| compound | space group | method | energy above hull [meV/atom] | cohesive energy [eV/atom] | density [g/cm³] | experimental value |
|---|---|---|---|---|---|---|
| Rb₂Cr₂O₇ | C2/c | r2SCAN meta-GGA | 0.0 | 4.61 | 3.29 | Rb2Cr2O7 (phase not stated): density 3.1 g/cm³ |